Task: estimate the r2SCAN result for calcium magnesium orthosilicate olivine.
Answer: density ρ 3.07 g/cm³, formation energy ΔE_cp relative to the most competing phases -14 meV per atom and cohesive energy per atom 6.04 eV per atom
Measurements on it find a density of 3.046 g/cm³ (monticellite, 298 K).

Q: What does r2SCAN+rVV10 give for BaUO4 (barium uranate) in #57?
A: The density ρ is 7.60 g/cm³, the formation energy ΔE_cp relative to the most competing phases is -73 meV per atom and the cohesive energy per atom is 6.75 eV per atom.
Measurements on it find a density of 7.56 g/cm³ (orthorhombic, 298 K).

Q: What does r2SCAN give for ordered Ga0.125Al0.875N in #8?
A: The density ρ is 3.65 g/cm³, the formation energy ΔE_cp relative to the most competing phases is 3 meV per atom and the cohesive energy per atom is 5.65 eV per atom.

Task: estimate the r2SCAN+rVV10 result for Ag2CuNa2CsSb2 in #12.
Answer: density ρ 5.09 g/cm³, formation energy ΔE_cp relative to the most competing phases 40 meV per atom and cohesive energy per atom 2.71 eV per atom

Task: estimate the r2SCAN result for V2Nb6O7 in #225.
Answer: density ρ 7.55 g/cm³, formation energy ΔE_cp relative to the most competing phases 389 meV per atom, cohesive energy per atom 6.20 eV per atom and DOS at the Fermi level 0.53 per eV per atom

Q: What does r2SCAN give for Ti2O (dititanium oxide) in #58 (non-spin-polarized)?
A: The density ρ is 5.14 g/cm³, the cohesive energy per atom is 6.04 eV per atom and the DOS at the Fermi level is 0.289 per eV per atom.
Measurements on Ti2O (hexagonal, P-3m1) find a density of 5 g/cm³ (X-ray density).

Q: What does r2SCAN give for Nb4CrS4 in #87?
A: The density ρ is 6.14 g/cm³, the formation energy ΔE_cp relative to the most competing phases is 102 meV per atom, the cohesive energy per atom is 5.48 eV per atom and the DOS at the Fermi level is 0.41 per eV per atom.

Q: What does r2SCAN+rVV10 give for ScAuSe2 in #166?
A: The density ρ is 6.49 g/cm³, the formation energy ΔE_cp relative to the most competing phases is 106 meV per atom and the cohesive energy per atom is 4.51 eV per atom.

Q: What does r2SCAN give for GaN (gallium(III) nitride) in #194?
A: The density ρ is 6.20 g/cm³, the formation energy ΔE_cp relative to the most competing phases is 249 meV per atom and the cohesive energy per atom is 4.22 eV per atom.
Experiment gives GaN (P63mc) a density of 6.095 g/cm³. Experiment gives GaN (wurtzite, P63mc) a cohesive energy of 4.53 eV per atom.

Task: estimate the r2SCAN+rVV10 result for Sr3Bi8CdO24 in P-31m.
Answer: density ρ 7.33 g/cm³, formation energy ΔE_cp relative to the most competing phases 42 meV per atom and cohesive energy per atom 4.08 eV per atom

Q: What does r2SCAN give for Na4BeGaGe4O13H in #1?
A: The density ρ is 3.29 g/cm³, the formation energy ΔE_cp relative to the most competing phases is 25 meV per atom and the cohesive energy per atom is 4.69 eV per atom.

Q: What does r2SCAN+D4 give for V3Te3I in #156?
A: The density ρ is 6.02 g/cm³ and the formation energy ΔE_cp relative to the most competing phases is 57 meV per atom.

Task: estimate the r2SCAN result for GaInCd2Ge2N6 in #122.
Answer: density ρ 6.73 g/cm³, formation energy ΔE_cp relative to the most competing phases 26 meV per atom and cohesive energy per atom 3.83 eV per atom

Task: estimate the PBEsol result for Zn2Cu2Ge in #164.
Answer: density ρ 7.70 g/cm³, formation energy ΔE_cp relative to the most competing phases 86 meV per atom and DOS at the Fermi level 0.25 per eV per atom

Q: What does r2SCAN give for Hf2SnSiO8 in I-42m?
A: The density ρ is 8.31 g/cm³ and the cohesive energy per atom is 6.62 eV per atom.

Q: What does r2SCAN+U give for WTiAu2O6 in #5?
A: The density ρ is 8.08 g/cm³.